Calculated properties

PdTaGe (Pnma, no. 62) / r2SCAN / L* 75 / CIE 1976 a* coordinate 1 / b* value 1 / CIE 1976 a,b chroma 1
orthorhombic NH<sub>4</sub>MnF<sub>3</sub> perovskite / r2SCAN+U / mean Bader atomic volume of nitrogen 13.7 Å3 / mean Bader atomic volume of hydrogen 2.3 Å3 / mean Bader atomic volume of manganese 9.8 Å3 / mean Bader atomic volume of fluorine 14.3 Å3
Ti<sub>7</sub>Ga<sub>2</sub>O<sub>6</sub> (C2/m, no. 12) / r2SCAN / mean Bader atomic volume of gallium 20.9 Å3 / mean Bader atomic volume of titanium 9.7 Å3 / mean Bader atomic volume of oxygen 11.3 Å3
Al<sub>12</sub>Ga<sub>3</sub>Ag (P4/mmm, no. 123) / r2SCAN / electronic density of states at the Fermi level N(E<sub>F</sub>) 0.36 per eV per atom
ZnHfCaSb<sub>3</sub> (P2<sub>1</sub>/m, no. 11) / r2SCAN+rVV10 / abs(C<sub>Q</sub>) for Hf 608 MHz / highest zero-field quadrupole resonance frequency of the Hf nuclei 125 MHz / Zn-site V<sub>zz</sub> 2.07 ×10²¹ V/m² / quadrupole asymmetry parameter for zinc 0.71 / abs(C<sub>Q</sub>) for Zn 6.09 MHz / highest zero-field quadrupole resonance frequency of the Zn nuclei 1.69 MHz
Au<sub>6</sub>SrSi<sub>2</sub> (P4/mmm, no. 123) / r2SCAN / interband contribution to ε<sub>2</sub> at 0.5 eV 36 / interband contribution to ε<sub>2</sub> at 0.75 eV 40 / interband contribution to ε<sub>2</sub> at 1 eV 29 / interband contribution to ε<sub>2</sub> at 1.25 eV 32 / interband contribution to ε<sub>2</sub> at 1.5 eV 27 / interband contribution to ε<sub>2</sub> at 2 eV 17
Sc2Zn15Al2 (R-3m) / r2SCAN / Sc-3d N(E<sub>F</sub>) per eV per Sc atom 0.64 / Zn-3d N(E<sub>F</sub>) per eV per Zn atom 0.005 / Al-3p N(E<sub>F</sub>) per eV per Al atom 0.16
HfVInC (P63mc) / r2SCAN / occupied In 5p band centre relative to E<sub>F</sub> -3.10 eV / occupation n_2p per C atom 3.3 / occupied C 2p band centre relative to E<sub>F</sub> -4.08 eV
Hf3CuZn8 (R3m) / r2SCAN / net magnetization 0.15 μB/atom
ZnCuNi<sub>3</sub>La (P2/m, no. 10) / r2SCAN / unscreened free-carrier plasma energy ħω_p 3.28 eV / lowest of the three principal unscreened plasma energies 2.68 eV / energy of the lowest plasmon mode 12.88 eV / plasmonic figure of merit −ε′/ε″ at 633 nm 0.42 / solar-weighted absorptance of an optically thick sample 35 % / light transmittance τ<sub>v</sub> of a 10 nm layer 24 %
Bi<sub>8</sub>Zn<sub>3</sub>Ba<sub>4</sub> (P-4m2, no. 115) / r2SCAN+rVV10 / unscreened free-carrier plasma energy ħω_p 4.19 eV / lowest of the three principal unscreened plasma energies 0.50 eV / energy of the lowest plasmon mode 11.41 eV / solar-weighted absorptance of an optically thick sample 49 % / light transmittance τ<sub>v</sub> of a 10 nm layer 45 % / hyperbolic bandwidth 0.87 eV
ZnPt<sub>2</sub>Ca<sub>2</sub> (Immm, no. 71) / r2SCAN / stiffness coefficient c<sub>44</sub> 26.0 GPa / stiffness coefficient c<sub>55</sub> 30.7 GPa / stiffness coefficient c<sub>66</sub> 47.0 GPa
ZnIrFe (Cmcm, no. 63) / r2SCAN / mean Bader atomic volume of iron 10.1 Å3 / mean Bader atomic volume of iridium 18.4 Å3 / mean Bader atomic volume of zinc 11.4 Å3
C16H16N2 (P21/c) / r2SCAN+rVV10 / hole effective mass along a direction 5° from [101] 1.6 m0 / hole effective mass along the b axis 3.3 m0 / hole effective mass along a direction 15° from [10−1] 19 m0
Rb2PdIBr3 (Amm2) / r2SCAN+rVV10 / abs(C<sub>Q</sub>) for I 1010 MHz / highest zero-field quadrupole resonance frequency of the I nuclei 303 MHz
PuCdNaCl<sub>6</sub> (P-31c, no. 163) / r2SCAN+rVV10 / volume per atom 26.9 Å3/atom
Rb2Tl2PbCl6 (C2/m) / r2SCAN+rVV10 / mean Bader atomic volume of rubidium 27.9 Å3 / mean Bader atomic volume of thallium 33.0 Å3 / mean Bader atomic volume of lead 24.3 Å3 / mean Bader atomic volume of chlorine 35.0 Å3
CrEuO<sub>3</sub> (Pnma, no. 62) / r2SCAN+U / magnetization 1.25 T / spin polarization ratio at the Fermi level 80 %
6H-perovskite Ru<sub>2</sub>ZnBa<sub>3</sub>O<sub>9</sub> / r2SCAN shifted to the HSE06 gap / RI (long-wavelength limit) 2.35 / electronic contribution to the dielectric constant 5.52 / index of refraction at 589 nm 2.53 / long-wavelength birefringence 0.150 / Δn(589 nm) 0.274 / direct absorption onset at α = 1 μm⁻¹ 2.80 eV
Al<sub>2</sub>Ni<sub>8</sub>Sb (C2/m, no. 12) / r2SCAN / Al-site V<sub>zz</sub> -0.78 ×10²¹ V/m² / quadrupole asymmetry parameter for aluminum 0.79 / abs(C<sub>Q</sub>) for Al 2.78 MHz / highest zero-field quadrupole resonance frequency of the Al nuclei 0.761 MHz / Sb-site V<sub>zz</sub> -6.33 ×10²¹ V/m² / quadrupole asymmetry parameter for antimony 0.29
Ba<sub>2</sub>O<sub>3</sub>H<sub>2</sub> (C2/m, no. 12) / r2SCAN / electron DOS mass m<sub>de</sub> 1.0 m0 / 300 K effective density of conduction-band states N<sub>C</sub> 2.7e+19 cm^-3 / energy separation to the next conduction band 0.79 eV / hole effective mass 2.5 m0 / density-of-states mass m<sub>d</sub>* for holes 5.9 m0 / effective density of states in the valence band at room temperature 3.6e+20 cm^-3
In<sub>2</sub>Ni<sub>9</sub>Gd (P4/mbm, no. 127) / r2SCAN / net magnetization 0.00 μB/atom
HgBiTlTe<sub>3</sub> (Cmcm, no. 63) / r2SCAN+rVV10 / mean Bader atomic volume of thallium 30.8 Å3 / mean Bader atomic volume of bismuth 25.9 Å3 / mean Bader atomic volume of mercury 25.3 Å3 / mean Bader atomic volume of tellurium 38.0 Å3
Na<sub>2</sub>MgPO<sub>4</sub>F (Pbcn, no. 60) / HSE06 / computed electronic band gap 6.78 eV